hydroxylated monoclinic ZrO2(-111), with 4.5 bridging OH per nm², C atom (bonded to 3 C) of intact adsorbed benzaldehyde, coverage 0.75 per nm² by HSE06 ΔSCF on r²SCAN+rVV10 geometries (remark: its lab check passed, but had no case like this; a bond of the surface opens) => EB(C 1s) (adsorbate-free surface E_vac = 0, calibrated to one experimental line) 289.59 eV
amorphous In-Ga-Zn oxide (In:Ga:Zn = 1:2:1), O atom (neighbours Zn at 1.94 Å (which has 4 O), Ga at 1.98 Å (5 O), Zn at 2.08 Å (4 O), Ga at 2.15 Å (5 O); 2.52 Å from the defect) at an O vacancy (charge +2; the missing O was bonded to 1 In and 2 Zn; nearest metals Zn at 2.0 Å, In at 2.0 Å, Zn at 2.1 Å, Ga at 3.5 Å and In at 3.7 Å) by DFT (r2SCAN) (remark: such values missed their lab check; a learned potential made the glass; includes a lasting rearrangement of the glass) => electric quadrupole coupling constant C_Q of the O-17 nucleus 5.03 MHz, asymmetry parameter of the nuclear quadrupole interaction 0.21
a-GaZnO (Ga:Zn = 5:1), O atom (bonded to 4 Ga at 1.88 to 2.04 Å), defect-free, melt-quenched sample 3 by DFT (r2SCAN) (remark: such values missed their lab check; a learned potential made the glass; the sign means little, as η is near 1) => electric quadrupole coupling constant C_Q of the O-17 nucleus 2.69 MHz, asymmetry parameter of the nuclear quadrupole interaction 0.92
Rh at the Σ7 (321)[-111] symmetric tilt grain boundary in bcc Mo, substituting for Mo 2.0 Å from the boundary plane, one solute atom per 0.93 nm² by DFT (r2SCAN) (remark: this method missed its lab check) => ΔE_seg (bulk Mo substitutional reference, negative = exothermic segregation) -0.65 eV
rhodium silicide (RhSi) in Pnma, #62, isolated [010] wire in vacuum, 1.06 nm in diameter,, 20 atoms per unit cell, composition Rh₁₀Si₁₀ by RPBE on rescaled r²SCAN geometries (remark: functionals differ widely on its moments) => maximum magnetic moment per atomic site 0.00 μB
H₂F₃⁻ attack on a Si(OH)F₂-OSi(OH)₃ cluster representing SiO₂ with Si–O bond rupture in aqueous medium, explicit solvation by 3 further H2O, 1 mol dm⁻³ etchant, by an associative mechanism by ωB97M-V/C-PCM//B3LYP-D4 (remark: this method missed its lab check) => Gibbs free energy of the reactant complex relative to the separated reactants at 25 °C 0.0 kJ/mol, relative Gibbs energy of TS1 (Si-F formation, 25 °C, separated reactants taken as zero) 25.2 kJ/mol, Gibbs free energy at 25 °C of adduct intermediate Int1 referenced to the infinitely separated reactants 3.1 kJ/mol, TS2 free energy referenced to the free reactants (H-transfer step, T = 25 °C) 8.8 kJ/mol, ΔG of the second intermediate vs. separated reactants (adduct, 25 °C) -6.6 kJ/mol, relative Gibbs energy of TS3 at 25 °C (Si-F bond formation and H transfer, separated reactants = 0) 24.3 kJ/mol
fluorinated α-Al2O3(0001), with 10.2 F per nm², reaction Al(Me2amd)* + F* + H(Me2amd)(g) → Al(Me2amd)2* + HF(g) (Me2amd = N,N'-dimethylacetamidinate) at a top Al atom (originally bonded to 3 F and 3 O), in a rebuilt form of the surface, 1.37 nm² cell by r²SCAN+rVV10 (remark: not checked against measurements; the surface has many rebuilt forms, and lower ones may exist) => reaction energy of ligand uptake 0.09 eV
wurtzite GaN in P63mc, Mn on Ga's site next to Sc on Ga's site, charge 0, spin 2, about Cs symmetry, nucleus: Ga with 4 N at 1.94 to 1.95 Å, 3.28 Å from the atom with the most spin, mean of 2 alike by DD-PBE0 on HSE06 geometries => ⁶⁹Ga quadrupolar coupling constant CQ 5.17 MHz, Voronoi atomic spin population ρ 0.008 electrons
amorphous Ru₈₀P₂₀ with one added Ta atom, optimized from starting points in the largest free-volume pockets, avg. over sites by DFT (r2SCAN) (remark: not checked against measurements; a learned potential made the glass) => solution energy referenced to bulk Ta -0.30 eV
In-Ga-Zn oxide (amorphous, 5:1:6 metal atomic ratio), In atom (with a share of the trapped electrons; neighbours O at 2.17, 2.17, 2.18 and 2.48 Å; nearest metal Zn at 2.59 Å; 2.36 Å from the defect) at an O vacancy holding one H (charge -1; as H on metal; the missing O was bonded to 2 In and 2 Zn; nearest metals Zn at 2.0 Å, In at 2.0 Å, Zn at 2.2 Å, In at 2.4 Å and Zn at 3.1 Å) by HSE06 ΔSCF on r²SCAN geometries (remark: not checked against measurements; a learned potential made the glass; it may ionize in a larger cell; metals trap two of the electrons, and in HSE06 such forms are almost never as stable as charge +1; without the cell's charged background, about 0.2 eV higher per unit of positive charge) => In 3d core-level binding energy shift relative to the In average in the defect-free film -0.65 eV
second transition state in the aqueous cleavage of the Si-C bond of Si(OH)3-CF3 (a cluster model of a low-k film, as made or after a plasma) by F⁻, 3 further explicit waters, etchant at 1 mol/L, associative path; at this point: Si-C breaks and H transfer by B3LYP-D4/C-PCM => interatomic distance r(Si-C) for the bond to the departing group 2.942 Å, abs(ν_imag) 120 cm-1
In-Ga-Zn oxide (amorphous, 3:1:2 metal atomic ratio), In atom (bonded to 6 O; 3.92 Å from the defect) at an O vacancy holding one H (charge +1; as H on metal; the missing O was bonded to 1 In and 2 Zn; nearest metals Zn at 1.9 Å, Zn at 2.0 Å, In at 2.1 Å, In at 3.3 Å and Ga at 3.4 Å) by DFT (r2SCAN) (remark: such values missed their lab check, which had only other elements; a learned potential made the glass) => C_Q(¹¹⁵In) 282 MHz, asymmetry parameter of the nuclear quadrupole interaction 0.56
gaseous S(OH)(OtBu), name: (tert-butoxo)(hydroxo)sulfur by binary-encounter-Bethe (BEB) theory on G0W0 levels//ωB97X-D3(BJ) (remark: not checked against measurements) => 10 eV total electron ionisation (EI) cross-section 0.222 Å², 12 eV total electron ionisation (EI) cross-section 0.701 Å², 15 eV total electron ionisation (EI) cross-section 2.29 Å², 20 eV total electron ionisation (EI) cross-section 6.28 Å², 30 eV total electron ionisation (EI) cross-section 12.3 Å², 50 eV total electron ionisation (EI) cross-section 17.5 Å²
a shorted capacitor of wurtzite Al0.67Sc0.33N (0001) between Ti-ended TiN(111) electrodes, 8 cation planes thick, ordered alloy with zigzag chains of the rarer cation, rock-salt TiN strained to fit the film, abrupt single-domain model, polarized from bottom to top, with one added N atom in the layer of cation plane 2 from the bottom, one per 55 Å², neutral cell, planes counted from the interface that the polarization points away from by r²SCAN+rVV10 (remark: not checked against measurements; the electrode is strained by up to 5.6%) => defect-induced band-edge shift in cation plane 1 (referenced to EF) 0.07 eV, defect-induced band-edge shift in cation plane 2 (referenced to EF) 0.43 eV, defect-induced band-edge shift in cation plane 3 (referenced to EF) 0.29 eV, defect-induced band-edge shift in cation plane 4 (referenced to EF) 0.30 eV, defect-induced band-edge shift in cation plane 5 (referenced to EF) 0.24 eV, defect-induced band-edge shift in cation plane 6 (referenced to EF) 0.15 eV
aqueous-phase hydrolysis of the Hf-O linkage by water in the Hf(OH)₃-OHf(OH)₃ cluster representing HfO₂, 2 extra explicit H2O, pure water, hydrolysis reaction by r²SCAN-D4/SMD//B3LYP-D4 (remark: this method missed its lab check; the metal has fewer neighbors than in many solids, so may react far more easily than its film; the metal may hold too few waters; ωB97M-V's barriers on metals are below measured ones; forms with a further bridge, which can be much lower, were left out) => Gibbs free energy barrier at 25 °C (largest rise from the reactants or any preceding minimum) 46.2 kJ/mol, log10 k (Eyring, per bond, k in s⁻¹, 25 °C, pure water) 4.7
gaseous Mo(iPr-amd)(C3H7N)Cl3 (C3H7N has SMILES CC(C)[N-2]), from the crystal with space group P21/c, 8 formula units per primitive cell, hypothetical packing copied from the W analogue, an ordered model of a disordered crystal by rev-vdW-DF2 => dipole moment 5.97 D, mean distance between bonded molybdenum and chlorine atoms 2.364 Å, mean distance between bonded molybdenum and nitrogen atoms 2.023 Å
CH₃CH(CH₃)OH(ads) → CH₃CH(CH₃)O(ads) + H(ads) on Ru(0001) at a PF₃ precoverage of 2.9 nm⁻², 1.02 nm² of surface per periodic cell by harmonic transition-state theory on rev-vdW-DF2 (remark: this method missed its lab check on clean surfaces' barriers; may be too fast, as any rise to the separated fragments isn't counted) => log10 kf(200 °C) in s⁻¹ 6.6, log10 kf(300 °C) in s⁻¹ 7.7, log10 kf(400 °C) in s⁻¹ 8.4
platinum (Pt) in Fm3̄m, #225, freestanding 0.68-nm-thick (111)-oriented thin film, 3 atomic planes, ordered array of 7.5 O adatoms per nm² on the upper surface, at 300 K, current flow in the [12̄1] direction by DFT (PBEsol) (remark: not checked against measurements) => width-normalized ballistic conductance at ΔEF = -0.2 eV 10.4 G₀/nm, width-normalized ballistic conductance at ΔEF = -0.1 eV 8.71 G₀/nm, width-normalized ballistic conductance at ΔEF = +0.1 eV 9.90 G₀/nm, width-normalized ballistic conductance at ΔEF = +0.2 eV 9.64 G₀/nm
bixbyite In2O3 in Ia-3, Sn on In's site next to Zn on In's site, charge 0, on the In site with 6 O at 2.13 to 2.23 Å and the In site with 6 O at 2.18 Å, atom: Sn with 6 O at 2.05 to 2.11 Å, part of the defect by PBEsol ΔSCF on r²SCAN geometries (remark: such values missed their lab check, which had only other elements) => Sn 3d core-level binding energy shift relative to substitutional Sn on the In site in charge state +1 -0.47 eV
Al₈SbAs₇ in F4̄3m, #216, Au incorporated on the Al sublattice (Au_Al), ordered alloy, 16e Wyckoff site, mixed As3Sb1 coordination shell, average bond length 2.49 Å by DD-RSH-CAM (remark: this charge state isn't settled) => dNN(Au–As) at q = +1 2.49 Å, Δr(Au) from the lattice site, q = +1 0.17 Å, dNN(Au–As) at q = 0 2.49 Å, Δr(Au) from the lattice site, q = 0 0.20 Å, dNN(Au–As) at q = -1 2.51 Å, Δr(Au) from the lattice site, q = -1 0.19 Å
a-InZnO (In:Zn = 1:5), Zn atom (neighbours O at 1.87, 1.96, 2.04, 2.07 and 2.45 Å; nearest metal Zn at 2.74 Å; 3.59 Å from the defect) at interstitial H (charge +1; as a hydroxyl; nearest metals Zn at 2.2 Å, Zn at 2.3 Å, Zn at 2.4 Å, Zn at 2.5 Å and Zn at 2.6 Å) by LAK ΔSCF on r²SCAN geometries (remark: not checked against measurements; a learned potential made the glass; without the cell's charged background, about 0.2 eV higher per unit of positive charge) => Zn 2p core-level binding energy shift relative to the Zn average in the defect-free film 0.02 eV
In-Ga-Zn oxide (amorphous, 1:3:2 metal atomic ratio), O atom (bonded to 1 In, 2 Ga and 1 Zn; 3.58 Å from the defect) at interstitial H (charge +1; as a hydroxyl; nearest metals Zn at 2.3 Å, Ga at 2.3 Å, Zn at 2.8 Å, Ga at 2.9 Å and Ga at 3.0 Å) by DFT (r2SCAN) (remark: not checked against measurements; a learned potential made the glass; includes a lasting rearrangement of the glass; without the cell's charged background, about 0.2 eV higher per unit of positive charge; with the core hole its sign may differ) => ΔEB(O 1s, initial state) with respect to the pristine-film O average 0.09 eV, O 1s binding energy shift in the initial-state approximation, relative to the same atom without the defect -0.06 eV
silicon carbodiimide nitride (Si₂CN₄) in Aea2, #41, Cu incorporated on the Si sublattice (Cu_Si), each chemical potential set to the energy per atom of the pure element by hybrid DFT (HSE06) (remark: not checked against measurements) => formation energy for EF in the middle of the band gap 5.79 eV, ground-state defect charge for EF − EV = Eg/2 -2 e, formation energy at the VBM for charge state +2 6.05 eV, formation energy at the VBM for charge state +1 6.76 eV, formation energy at the VBM for charge state -1 9.50 eV, formation energy at the VBM for charge state -2 11.57 eV
MoN in Pnma, Ir migration by the interstitial mechanism, axes b < c < a by optB86b-vdW on r²SCAN geometries (remark: not checked against measurements; the perfect host can distort, which makes this less sure) => Em along [010] 2.22 eV, migration barrier within the (100) plane 2.51 eV, barrier to long-range 3D migration 2.93 eV, solution energy at the highest saddle point, relative to bulk Ir 10.30 eV
In-Ga-Zn oxide (amorphous, 1:4:1 metal atomic ratio), Ga atom (bonded to 5 O; 2.72 Å from the defect) at interstitial H (charge -1; as a hydroxyl; nearest metals Ga at 2.2 Å, Ga at 2.7 Å, Ga at 2.7 Å, Ga at 2.8 Å and In at 3.0 Å) by HSE06 on r²SCAN geometries (remark: such values missed their lab check; a learned potential made the glass; metals trap two of the electrons, and in HSE06 such forms are almost never as stable as charge +1; includes a lasting rearrangement of the glass) => NQCC C_Q for Ga-71 -23.8 MHz
a-GaZnO (Ga:Zn = 1:1), metal with a share of the trapped electrons at an O vacancy (charge 0) by HSE06 on r²SCAN geometries (remark: such values missed their lab check; a learned potential made the glass; some sites include a lasting rearrangement of the glass) => zinc-67 quadrupolar coupling magnitude C_Q averaged across 21 sites where the atom is zinc 27.4 MHz, ⁶⁷Zn NMR quadrupolar coupling magnitude abs(C_Q), lowest of 21 Zn sites 15.0 MHz, ⁶⁷Zn C_Q magnitude (max of 21 Zn sites) 56.1 MHz, spread (1 s.d.) in the absolute value of the nuclear quadrupole coupling constant C_Q of ⁶⁷Zn among 21 sites where the atom is zinc 10.5 MHz, mean magnitude of the nuclear quadrupole coupling constant C_Q of ⁶⁷Zn over the 5 sites bonded to 2 O 42.1 MHz, mean magnitude of the nuclear quadrupole coupling constant C_Q of ⁶⁷Zn over the 16 sites bonded to 3 O 22.8 MHz
quartz (silica) in P3₂21, #154, Ir at an interstitial site (Irᵢ), charge +2, spin 1/2, about C1 symmetry, nucleus: Ir with 5 O at 2.01 to 2.47 Å, part of the defect and with the most spin by PBEsol on HSE06 geometries (remark: transition-metal guests' couplings missed their lab check; the orbital term is left out, and may be large; the isotropic part lacks core polarization) => anisotropic ¹⁹³Ir hyperfine constant b (A∥ = a + 2b) 19.0 MHz
diffusion of the pair of substitutional Cl and a vacancy on Ni sites along the (110) twin boundary in MnP-type NiSi by RPBE (remark: not checked against measurements; may depend on the cell's width; the defect's lowest form includes an antisite, and might come apart) => segregation energy relative to the same defect in bulk NiSi (negative = favourable) -0.95 eV
Al(N(CH3)2)3 adsorbed on Al/Ni-terminated NiAl(110) precovered with 4.3 N(CH3)2 per nm², 1.64 nm² of surface per periodic cell by rev-vdW-DF2 (remark: the search may have missed a lower arrangement of the layer) => intra-adsorbate Al–N bond length 1.79 Å, intra-adsorbate C–N bond length 1.45 Å
interstitial H in amorphous In-Sn-Zn oxide (In:Sn:Zn = 4:1:1) by DD-PBE0 (remark: a learned potential made the glass; not checked against measurements) => σ of the lowest one-hop proton barrier to another O over sites, charge +1 0.22 eV
hydroxylated m-HfO₂(1̄11) slab with 2.3 singly coordinated and 2.3 bridge-bonded OH groups per nm² of surface, surface Hf atom (bonded to 6 O and H, and to C of the adsorbate; 1.8 Å below the adsorbate-free surface's top heavy atom) beside intact adsorbed AlHMe2, θ = 0.76 nm⁻² by r²SCAN ΔSCF on r²SCAN+rVV10 geometries (remark: its lab check passed, but had no case like this; its calibration, in a metal, may not carry over; a bond of the surface opens; less sure for a transition metal in a compound) => EB(Hf 4f7/2) (adsorbate-free surface E_vac = 0, calibrated to one experimental line) 21.42 eV
cubic Y2O3 in Ia-3, Ca on Y's site next to N on O's site, charge +2, spin 1, on the Y site with 6 O at a mean 2.28 Å, about C1 symmetry, nucleus: Ca with 5 O at 2.22 to 2.39 Å and 1 N at 2.45 Å, part of the defect, 2.45 Å from the atom with the most spin by hybrid DFT (HSE06) => calcium-43 NQCC -6.15 MHz, nuclear quadrupole coupling asymmetry η 0.07, Voronoi atomic spin population ρ 0.021 electrons, local s-channel spin population (PAW-sphere projection) -0.002 electrons, p contribution to the site's PAW-sphere spin magnetisation 0.002 electrons, atomic d spin population ρd (PAW sphere) 0.010 electrons